Simulation summary

Crystal & Space group & System & Functional & Remark & d_min(Pb–S), q = 0 [Å] & Pb displacement from the ideal lattice site, charge state 0 [Å] \\
\hline
molybdenite (molybdenum(IV) sulfide) & P6_3/mmc & Pb_Mo & r2SCAN+rVV10 & this charge state isn't settled & 2.59 & 0.05 \\